Simulation summary

Within PBEsol (partly with r²SCAN force constants) + T-matrix and Boltzmann transport, cobalt at the germanium position in zinc blende GeSi (space group F-43m) (ordered model, neutral, 1 unpaired electron) (remark: the same calculation in r2SCAN missed its lab check; leaves out scattering by the defect's spin or reorientation; rough, as its electronic state depends on the k-points; the real, disordered material conducts heat much less well) is found to have a defect concentration giving ΔκL/κL,0 = −10% at 300 K of 7.9e+17 per cm³ and a defect concentration giving ΔκL/κL,0 = −50% at 300 K of 2.4e+19 per cm³. the reaction Ni(EtCp)2* + H* → Ni(EtCp)* + EtCpH* on Ni(111) (EtCpH: 1-ethylcyclopentadiene) was studied in rev-vdW-DF2 (remark: this method puts whole depositions too far uphill), where its reaction energy with each species adsorbed separately equals -1.13 eV. Within rev-vdW-DF2, the reaction Hf(NH3)I2* → Hf(NH2)I2* + H* on Hf/N-terminated HfN(100) (remark: this method missed its lab check; the barrier may be too low, as DFT didn't follow the whole path) is found to have a forward barrier Ea,fwd, referenced to the adsorbed reactant of 0.62 eV. Scandium at the hafnium position neighboring tantalum at the hafnium position in o-HfO2 (space group Pca21) (charge +1, spin 1/2, about C1 symmetry, nucleus: Ta with 7 O at 1.89 to 2.21 Å, part of the defect, 3.48 Å from the atom with the most spin) was studied in PBEsol on HSE06 geometries (remark: the electron may be partly the host's own), where its atomic spin population (Voronoi partitioning) equals -0.001 electrons. An In atom (with a share of the trapped electrons; neighbours O at 2.11, 2.13, 2.26, 2.42 and 2.47 Å; nearest metal In at 2.79 Å; 2.28 Å from the defect) at an O vacancy holding one H (charge -1; as H on metal; the missing O was bonded to 3 In and 1 Zn; nearest metals In at 1.8 Å, In at 2.1 Å, Zn at 2.2 Å, In at 2.3 Å and Ga at 3.2 Å) in amorphous multicomponent oxide with In, Ga and Zn cations in a mole ratio of 2:1:1 was studied in r²SCAN ΔSCF (remark: not checked against measurements; a learned potential made the glass; it may ionize in a larger cell; metals trap two of the electrons, and in HSE06 such forms are almost never as stable as charge +1; without the cell's charged background, about 0.2 eV higher per unit of positive charge), where its In 3d XPS binding energy shift vs. the mean over In atoms in the defect-free film equals -0.54 eV. An I atom (bonded to Si of the surface) of reacted SiH2I2 (split into H2ISi (on N and Si) and I (on Si)) on clean β-Si3N4(0001) surface (coverage 0.67 per nm²) was studied in r²SCAN ΔSCF on r²SCAN+rVV10 geometries (remark: not checked against measurements; the surface is metastable, as it has a lower form; other products may be lower), where its I 3d5/2 binding energy minus that of I bonded to Si in gaseous SiH2I2 equals -1.22 eV, its I 3d5/2 binding-energy shift excluding final-state relaxation, relative to I bound to Si in gaseous SiH2I2 equals -0.01 eV and its final-state term of ΔBE(I 3d5/2) vs. gas-phase SiH2I2 (reference I bonded to Si) equals -1.21 eV. One Kr atom in Ga2O3 in non-crystalline form (at one cell's bottleneck, in a ring of 6 Ga and 6 O atoms, centred 1.16 Å from the nearest atom of the undisturbed glass, closest contact Kr to O 2.64 Å) was studied in r²SCAN+rVV10 (remark: a learned potential made the glass; bonds of the glass change; a lower path may be missing), where its hop distance over the barrier equals 4.7 angstrom, its largest net atomic displacement in the glass network on barrier crossing equals 1.9 angstrom, its single-hop migration barrier from the shallower site (coarser settings) equals 0.61 eV and its hopping barrier for that one jump from its deeper minimum, using coarser settings equals 3.93 eV. the first transition state in the aqueous cleavage of the Si-O bond of Si(OH)3-OH by F⁻ (1 further explicit water, etchant at 1 mol/L, associative path; at this point: Si-F forms) was studied in B3LYP-D4/C-PCM, where its Si(central)–O(leaving) bond length equals 1.670 angstrom, its imaginary-mode frequency νi (magnitude) equals 176 cm^-1, its interatomic distance r(Si-F) for the developing bond equals 2.259 angstrom and its entering group–reaction centre–leaving group angle equals 177 degrees. Within transition-state theory on rev-vdW-DF2 on r²SCAN+rVV10 geometries, one HF molecule in a-SiO2 (normal density, bond-switching model) (remark: not checked against measurements; the glass is a bond-switching model; uncertain by an order of magnitude or more; a real film may be far more permeable) is found to have a base-10 logarithm of the dilute-gas permeability P in mol/(m s Pa) at 200 °C, median across 5 cells of -16.3, a base-10 logarithm of the dilute-gas permeability P in mol/(m s Pa) at 400 °C, median across 5 cells of -15.9 and a base-10 logarithm of the dilute-gas permeability P in mol/(m s Pa) at 900 °C, median across 5 cells of -15.4. a freestanding (101)-oriented Hf0.5Zr0.5O2 thin film 8 cation layers thick, cut from the ferroelectric orthorhombic Pca2_1 phase (polar axis c, Hf and Zr in alternate planes, with 1 × (O added as a peroxide) on each face per 37 Å² cell) was studied in one-shot HSE06 on r²SCAN+rVV10 orbitals and geometries (remark: not checked against measurements; it may have no barrier to the lower form; only metastable; the k-mesh can miss a band edge), where its ionisation potential at the positive polar surface equals 5.49 eV, its IE of the P⁻ face equals 7.71 eV, its EA (positive polar face) equals 1.76 eV, its electron affinity χ of the negatively poled surface equals 3.97 eV and its calculated Eg (counting any surface states) equals 3.74 eV. K migration by the vacancy mechanism in Ta2AlC (space group P63/mmc) (on Al's site, paired with a vacancy of Al) was studied in r²SCAN (remark: not checked against measurements; activation energies built on it missed their lab check), where its activation energy for migration within the (001) plane equals 1.16 eV and its E_saddle,max (solute hops) − E_min (solute–vacancy pair) equals 1.16 eV. An Al atom (bonded to 2 C, and to Si of the surface) of intact adsorbed AlHMe2 on bare NiSi (010) substrate (Pnma axes, b < a, c) (coverage 0.89 per nm²) was studied in RPBE ΔSCF on r²SCAN+rVV10 geometries (remark: not checked against measurements; the thin slab distorts; the surface is metastable, as it has a lower form; partly dissociated, with a bond stretched by over 18%; at best metastable, as a reacted form is lower), where its core-level Al 2p3/2 binding-energy shift (relative to Al bonded to H and 2 C in gaseous AlHMe2, after adding the adsorbate-free surface's work function) equals -2.63 eV.